Computed values

Crystal, System, Method, Length of the new H-N bond in the product [Å]
bare TiN(100) surface, "reaction aniline → C6H6N* + H* (by C-H scission, with the H going to the surface's N), 1.16 nm² cell", r2SCAN+rVV10, 1.03